Within PBEsol ΔSCF on r2SCAN+rVV10 geometries, a surface Ni atom (bonded to 6 Si, and to Ti of the adsorbate; 1.2 Å below the adsorbate-free surface's top heavy atom; one of 2 alike) beside reacted TiCl4 (split into Cl3Ti (on Ni and Si) and Cl (on Si)) on clean NiSi(010) (Pnma setting, b the shortest axis) (adsorbed at a surface density of 0.89 × 10¹⁴ per cm²) (remark: its lab check passed, but had no case like this; the thin slab distorts; the surface is metastable, as it has a lower form; its calibration, in a metal, may not carry over; other products may be lower) is found to have a Ni 2p3/2 core-level binding energy relative to EF (calibrated against one experimental peak) of 853.18 eV.